Calculated properties

adsorbed platinum cluster of 5 atoms on clean TiC(100), lowest-energy flat-lying configuration | r²SCAN+rVV10 | shortest intracluster Pt–Pt distance 2.64 Å | distance to the nearest surface C atom 1.93 Å | net Bader charge of the cluster -1.60 e | sum of the Hirshfeld spin moments of the cluster atoms 0.4 μB | adhesion energy relative to the free cluster frozen in its supported geometry (positive = bound) 15.30 eV